Formula; Case; Functional; Remark; Mixing energy relative to isostructural InCl and InBr sheets [meV per atom]
In4BrCl3; sheet; rSCAN; doubtful: it includes the strain energy of another functional's geometry; 6.418